DFT results

crystal	symmetry	method	remark	ΔE_mix vs. C2/c MgSiO3 and C2/c ZnSiO3 [meV per atom]
MgZn3Si4O12	C2	GGA-PBE	doubtful: it includes the strain energy of another functional's geometry	8.758